Calculated properties

Ti$_2$Rh$_6$B [Fm$\bar{3}$m] was studied in DFT-r2SCAN, where its Fermi-level density of states equals 0.56 per eV per atom.
La$_2$Pt$_2$Ga [C2/c] was studied in DFT-r2SCAN, where its cell volume per atom equals 23 Å3/atom.